isolated slab with 6 metal-atom layers built from bulk P21/c Hf<sub>0.5</sub>Zr<sub>0.5</sub>O<sub>2</sub> in the (001) orientation, Hf and Zr in alternate planes, 2×1 cell, bare, doped with 1 Ti for Hf per 53 Å² cell, dopants in the outermost cation layer at the face with the lower vacuum level before doping | PBEsol on r²SCAN+rVV10 geometries (remark: the same calculation in r2SCAN+rVV10 missed its lab check; includes a lasting rearrangement of the host) | segregation energy, E(Ti at this site) − E(Ti at film center): -0.920 eV per Ti
reaction Si(SiH<sub>3</sub>)(OH)<sub>2</sub>-SiH<sub>3</sub> + HF (Si-Si cleavage, aqueous, Si cluster model), 4 additional explicit water molecules, 1 M etchant, associative mechanism | ωB97M-V/C-PCM//B3LYP-D4 (remark: this method missed its lab check; the change with temperature is unreliable) | log10 k (Eyring, per bond, k in s⁻¹, 80 °C, 1 M etchant): -0.4
aluminum nitride (AlN), defect pair of Al-site Be and a N-site vacancy (Be<sub>Al</sub>–V<sub>N</sub>), charge -1, Cs symmetry, atom: the defect's Be, with 3 N as neighbours | HSE06 at r²SCAN's lattice | Einstein wavenumber ν̃_E in the stiffest direction with the remaining atoms held fixed: 670 1/cm
gallium(III) nitride (GaN), defect pair of Ga-site Ca and H at an interstitial site (Ca<sub>Ga</sub>–H<sub>i</sub>), most stable geometry for each charge state | HSE (remark: not checked against measurements) | thermodynamic transition level ε(+1/0) relative to the valence band maximum at a hydrostatic volumetric strain of -1.5%: 0.042 eV | thermodynamic transition level ε(+1/0) relative to the valence band maximum at a hydrostatic volumetric strain of +1.5%: 0.073 eV | CTL (+1/0) from the valence band edge at -1% strain, [100] uniaxial loading, most favourable orientation: 0.009 eV | CTL (+1/0) from the valence band edge at +1% strain, [100] uniaxial loading, most favourable orientation: 0.033 eV
a-SiO<sub>2</sub>/a-InGaZnO<sub>4</sub> stack, O atom (bonded to 1 Si at 1.68 Å and 2 In at 2.11 to 2.29 Å; 2.8 Å from the defect's centre; 0.3 Å into the amorphous SiO2 from the interface) at an O vacancy with added Cl (charge +1; 1.5 Å into the amorphous InGaZnO4 from the interface) in a stack | HSE06 ΔSCF (remark: atoms' shifts narrowly missed their lab check; one small model of the interface) | defect-induced shift in the O 1s binding energy of the same atom: 0.76 eV
hexagonal Ta<sub>2</sub>AlC in #194, Mg diffusion by exchange with a vacancy, on the Al sublattice, in a pair with one Al vacancy | r²SCAN | transition-state magnesium magnetic moment: 0 μ_B | relaxation volume at the saddle point: 5.0 Å3 | closest Mg-Al contact in the saddle-point configuration: 2.58 Å | closest Mg-Ta contact in the saddle-point configuration: 2.68 Å
gallium(III) arsenide (GaAs), Ga-site Zr (Zr<sub>Ga</sub>), charge 0, spin 1/2, about D2 symmetry, nucleus: As with 3 Ga at 2.44 to 2.45 Å and 1 Zr at 2.61 Å, 2.61 Å from the atom with the most spin, mean of 4 alike | r²SCAN on HSE06 geometries (remark: another electronic state than HSE06's) | arsenic-75 quadrupolar coupling constant C<sub>Q</sub>: -107 MHz | Voronoi atomic spin population ρ: 0.016 electrons
Co(CO)<sub>3</sub>(NO)/SiH<sub>3</sub>N(CH<sub>3</sub>)<sub>2</sub> thermal ALD of CoSi<sub>2</sub> (Co(CO)<sub>3</sub>(NO) dosed first) on Si-terminated CoSi<sub>2</sub>(111), doses: 10 Pa for 2 s then 100 Pa for 10 s, with 5 s purges | a mean-field microkinetic model on rev-vdW-DF2 (worse than guessing on published processes) (remark: this model missed its lab check; the model has no sink for the precursor's carbon, so any that stays limits growth; saturation is unsure, as dense layers rebuild the surface; no growth of CoSi2, with solid SiO2 favoured; that may be false, as this functional puts deposition too far uphill; not yet steady) | net growth per cycle of cobalt at a deposition temperature of 300 °C: 0.034 atoms/nm² | net growth per cycle of silicon at a deposition temperature of 300 °C: 0.068 atoms/nm²
an SnS-type monolayer of Pb2SeTe (Pb and Se above, Pb and Te below), relaxed from a polar start | r²SCAN (remark: not checked against measurements) | effective charge per metal atom averaged over the polar displacement: 4.6 e
the aqueous cleavage of the Si-N bond of Si(SiH3)3-NHSiH3 (a cluster model of silicon-rich nitride) by acid hydrolysis with H3O⁺, 3 further explicit waters, etchant at 1 mol/L, associative path | B3LYP-D4/C-PCM (remark: this method missed its lab check; rough, as its top isn't a saddle; ωB97M-V's Si-N barriers are far below those from measured etch rates) | Gibbs energy change at 25 °C on going from the structure at the foot of the ωB97M-V barrier to the one at its top: 49.5 kJ mol⁻¹
amorphous In-Ga-Zn oxide (In:Ga:Zn = 1:3:2), O atom (bonded to 1 In, 1 Ga and 2 Zn at 1.81 to 2.48 Å), defect-free, quenched sample 8 | r²SCAN with semicore states (remark: such values missed their lab check; a learned potential made the glass) | ¹⁷O quadrupolar coupling constant C_Q: -2.52 MHz
polar Pca2₁ phase of ZrO<sub>2</sub> with 6.25 cat.% Ba and 12.5 cat.% Ta, 0 GPa, one Zr<sub>26</sub>Ta<sub>4</sub>Ba<sub>2</sub>O<sub>64</sub> quasirandom supercell, spatially uniform +P to −P switching, tetragonal pathway | HSE06 on r²SCAN+rVV10 geometries (remark: not checked against measurements) | transition-state energy for polarization switching, relative to the initial polar state: 24.8 meV per formula unit
NiAl in Pm-3m, Cl-O pair (Cl on Ni's site and O off-centre on a vacant Ni site), CsCl type structure, 108-site supercell, 5.27 Å apart, on lattice sites 4.96 Å apart, sharing no host neighbours, O beside 4 Al and 1 Ni | r²SCAN (remark: not checked against measurements; may include binding to the vacancy beside O; the interaction reaches far, so further shells and periodic images may matter) | pair binding energy (positive when binding is favorable): 0.125 eV
(101) surface of α-cristobalite SiO<sub>2</sub> bearing 2.4 trimethylsiloxy and 2.4 OH groups per square nanometer, C atom (in COS; bonded to O and S, and to C of the surface) of reacted COS (turned into C2H3OS (with CH3 from the slab, on Si)), adsorbate coverage of 0.61 per nm² | r²SCAN ΔSCF on r²SCAN+rVV10 geometries (remark: not checked against measurements; one of several forms of this termination; other products may be lower; less sure, as electrons probably drifted into a level that the hole pulls down) | C 1s binding energy shift relative to C bonded to O and S in gas-phase COS: -2.74 eV | screening part of the C 1s BE shift vs. the C with O and S neighbors in gaseous COS: -1.74 eV
dissociation of WCl<sub>6</sub>* into WCl<sub>5</sub>* and Cl* on the Si-terminated (112) surface of tetragonal WSi<sub>2</sub> precovered with 14.5 Si/nm², 1.24 nm² of surface per periodic cell | harmonic transition-state theory on optB88-vdW//rev-vdW-DF2 (remark: the same calculation in rev-vdW-DF2 missed its lab check on clean surfaces' barriers; the layer rearranges into a lower form than its reference; an adsorbed state may be short-lived; the search may have missed a lower arrangement of the layer) | log10 of the forward rate constant in s⁻¹ at 200 °C: 11.9 | log10 of the forward rate constant in s⁻¹ at 300 °C: 12.0 | log10 of the forward rate constant in s⁻¹ at 400 °C: 12.1
OH-terminated α-Al<sub>2</sub>O<sub>3</sub>(0001) with a bridging-OH coverage of 15.3 per nm², reaction O-H* + O-SiH(NMe2)2* → (O)2SiH(NMe2)* + HNMe2 (later ligand exchange; following O-H* + SiH(NMe2)3 → O-SiH(NMe2)2* + HNMe2; the grafted Si is bonded to one O of the surface), cell cross-section 1.37 nm² parallel to the surface | ωB97M-V//r²SCAN+rVV10 (remark: r2SCAN+rVV10 missed its lab check on barriers; a higher saddle may lie on the way; a lower path may exist) | reaction barrier: 1.01 eV